Calculated properties

| Crystal | Symmetry | Case | Functional | Remark | Mean electron mass [m_e] |
|---|---|---|---|---|---|
| LiScTe2 | R3m | - | PBEsol | - | 2.55 |
| GeF₂ | P2₁2₁2₁, No. 19 | +1% biaxial strain parallel to (100) | rev-vdW-DF2 | - | 1.18 |
| Zn₂HgSeTe₂ | P3m1, No. 156 | - | r2SCAN | doubtful: the gap is so narrow that the bands may be inverted | 0.06 |
| lanthanum yttrium lutetium oxide La₂YLuO₆ | P3m1, No. 156 | +1.5% [112̄0] uniaxial strain | revPBE | - | 1.77 |